At the revTPSS level, AlBNP (space group P3m1, no. 156) shows a calculated band gap of 0.0 eV.
At the r2SCAN level, Mn2Pd3 (space group I4/mmm, no. 139) (spins up-up-down) shows a calculated band gap of 0.0 eV.
According to rVV10, NbIr3 (space group P6_3/mmc, no. 194) has a calculated band gap of 0.0 eV.
According to HSE06+D3, H2GaCl5 (space group P1) has a calculated band gap of 6.0 eV.
When unstrained BaSi2 (phase not stated) is measured, the band gap is 1.3 eV (indirect, approximate). At the HSE06 level, cubic BaSi2 (-1.2% biaxial strain in the (001) plane) shows a calculated band gap of 0.3 eV.
According to vdW-DF3-opt1, RhAlCu2 (space group Pmm2, no. 25) has a calculated band gap of 0.0 eV.
At the PBEsol level, CdMn3Se2Te2 (space group R3m, no. 160) (on the lattice of CdZn3Se2Te2) shows a calculated band gap of 0.0 eV.
At the AM05 level, MoRh8 (space group I4/mmm, no. 139) shows a calculated band gap of 0.0 eV.
According to SCAN, Nb3Co4Al (space group P4/mmm, no. 123) has a calculated band gap of 0.0 eV.
According to HSE06, La3SeO3 (space group R-3, no. 148) (on the lattice of La3SO3) has a calculated band gap of 0.8 eV.
According to PBEsol+DMFT, GaMnRh2 (space group P4/mmm, no. 123) has a calculated band gap of 0.0 eV.
At the PBEsol level, RuWMoO8 (space group Cm) shows a calculated band gap of 0.0 eV.